DFT results

When a (110) thin film of ErZn (thickness ≈ 7 Å) is calculated with r2SCAN meta-GGA, the magnetic moment per atom is 1.52 μB per atom. We ran HSE06 hybrid DFT on a (100) thin film of NbFe4B2 (ca. 8 Å thick, in the ordered crystal's own setting, outermost Fe sites occupied by Co) and found that its magnetic moment per atom is 1.22 μB per atom.